Simulation summary

Within hybrid DFT (HSE06), ZrLi4S4 (I-42m) is found to have a theoretical minimum direct energy gap of 4.349 eV and a harmonic mean of the directional hole effective masses of 1.580 m_0.
In the lab, ZnS (zinc blende, F-43m) shows a band gap of 3.7 eV. Within DD-RSH-CAM, ZnS (P3m1) is found to have a theoretical minimum direct energy gap of 4.138 eV.
Li2K2SSe (P4mm) was studied in CAM-B3LYP, where its theoretical VBM–CBM gap equals 6.63 eV.
Within DFT (r2SCAN), Al2B3N5 (I-4m2) (at 2 GPa) (remark: without LO-TO splitting) is found to have an ω_max(Γ) of 1150 1/cm.
Within DFT-LDA, SrLiP (P-6m2) (+1.2% biaxial strain in the (11-20) plane) is found to have a volume of 21.5 Å³ per atom.
InPtNb3Hf (P1) was studied in DFT (PBEsol), where its Debye temperature (elastic) equals 255.5 K.
RbLiWO4 (I-4) (-3.6% uniaxial strain along [001], other dimensions held) was studied in PET-OMAD-S (machine-learned potential) (remark: without LO-TO splitting), where its ω_max(Γ) equals 939 1/cm.
Within hybrid DFT (HSE06), GaZr3N (Cmcm) is found to have a theoretical VBM–CBM gap of 0.00 eV.